r2SCAN run on Ta2VRh (space group Ama2) finished: nearest neighbours (Ta–V) = 2.49 Å, nearest neighbours (Ta–Ta) = 2.54 Å, nearest neighbours (Ta–Rh) = 2.77 Å
r2SCAN run on E-type europium disilicate (space group Pnma) finished: nearest neighbours (Si–O) = 1.60 Å, nearest neighbours (Eu–O) = 2.28 Å
r2SCAN run on VFe2Pt8 (space group C2/m) finished: nearest neighbours (Fe–Pt) = 2.65 Å, nearest neighbours (Pt–Pt) = 2.69 Å, nearest neighbours (V–Pt) = 2.72 Å
r2SCAN+rVV10 run on C16H16Cl2N2O3 (space group P-1) finished: nearest neighbours (H–O) = 0.99 Å, nearest neighbours (H–N) = 1.03 Å, nearest neighbours (C–H) = 1.08 Å, nearest neighbours (C–O) = 1.24 Å, nearest neighbours (C–N) = 1.29 Å, nearest neighbours (C–C) = 1.38 Å